First-principles data

Formula & Space group & Case & expt. & Functional & Remark & Result \\
\hline
Nb1 S2 & P-3m1 & - & - & rSCAN & - & electronic DOS in a window of about ±0.2 eV centered on the Fermi energy 0.522 states/eV per atom; mean magnitude of the group velocity on the Fermi surface 5.009 10⁵ m/s \\
Al2 As3 B1 & P3m1 & point defect Ge_B (site 2 of 2), 1 out of 6 & - & DFT (PBE) & doubtful: it includes the strain energy of another functional's geometry & energy of substitution -1.25 eV \\
F4 Sn1 Sr1 & R-3m & point defect H_F (next to 3 Sn and 1 Sr), 1 out of 16 & - & PBEsol+D3(BJ) & - & calculated max. energy gap near E_F 2.703 eV; calculated energy gap between occupied and unoccupied states 2.703 eV \\
Ga1 In2 P3(010) & Imm2 & film thickness 6.1 Å & - & DFT (LDA) & - & EA 4.74 eV \\
beta-tin Si & I41/amd & - & - & DFT (PBEsol) & - & electronic DOS in a window of about ±0.4 eV centered on the Fermi energy 0.387 states/eV per atom \\
Pt1 Y2 Zn1 & P4/mmm & point defect Ga_Zn, x_Ga = 10% & - & r2SCAN+D3(BJ)-ATM+SOC & - & electronic DOS in a window of about ±0.4 eV centered on the Fermi energy 0.532 states/eV per atom \\
Ca1 Hg1 & Cmmm & point defect v_Ca^{0}, (110) biaxial strain ε = +1%, 32-atom cell, Hg-rich limit & - & MACE-MPA-0 (machine-learned potential) & - & defect formation enthalpy ΔH_f 0.62 eV \\
MnAs & Pnma & - & MnAs (NiAs type, P63/mmc): saturation moment per atom 1.7 μB & DFT (PBEsol) & - & magnetic moment 0.80 μB/atom \\
In2SbI & P63mc & sheet, 1 layer & - & PBE+D3(BJ) & - & formation energy -0.06 eV per atom \\
Ca2I3Br & C2/m & - & - & DFT (r2SCAN) & - & ΔE_mix vs. Pnnm CaBr2 and Pnnm CaI2 8.663 meV atom⁻¹ \\
Cr1 Nb3 S6 & P6322 & - & - & hybrid DFT (HSE06) & - & maximum atom-resolved spin moment 2.770 μ_B \\
BaSrZn2O2S2 & Amm2 & (010) surface, 5.8 Å film & - & DFT (PBE) & - & IP 4.35 eV \\
Sn3Ge3N8 & R-3m & Cr substituting for Ge (4-fold site), 1 in 6 & - & DFT (r2SCAN) & doubtful & net spin magnetic moment per cell 2 μ_B \\
C2 Hf1 Zr1 & R-3m & - & - & DFT (PBEsol) & - & mean atomic volume 12.5 Å3/atom \\
S1 Se1 Sn1 Zn1 & R3m & nanosheet, 2 layers thick & - & HSE06@PBE & doubtful & IP 5.58 eV \\
Al3 As7 Ga4 & Cm & point defect v_As^{0} (site 7 of 7), 28-atom supercell, elemental reference states & - & DFT (PBEsol) & doubtful: it includes the strain energy of another functional's geometry & defect formation enthalpy ΔH_f 2.74 eV \\